First-principles data

Compound  System  Functional  Remark  Average bond length for the stretching mode [angstrom]
a-SiO2 surface at a coverage of 4.1 OH/nm²  band of the symmetric Si-O stretch of O bonded to two Si (mixed with the motion of the slab's own bonds; rock of CH2 bonded to C and Si; one mode per cell) at the reacting site before the step O-H* + O-Si(nPr)Cl2* → (O)2Si(nPr)Cl* + HCl (earlier: Si(nPr)Cl3 binds at O-H and loses Cl as HCl), 1.5 nm² per periodic cell  rev-vdW-DF2  one small patch, and a learned potential made the glass  1.644